Computed values

[r2SCAN ΔSCF] amorphous HfO2 sandwiched between two Pt(111) electrodes, Pt atom (bonded to 1 O at 2.00 Å and 9 Pt at 2.61 to 2.99 Å; bonded to the added O; 2.3 Å into the electrode from the electrode's outer plane) at interstitial O (2.9 Å into the electrode from the electrode's outer plane) in a stack (remark: atoms' shifts narrowly missed their lab check; one small model of the interface; the stack has a lower, rebuilt form; includes a wider rearrangement of the stack): Pt 4f binding energy shift with respect to the same atom without the defect = 0.57 eV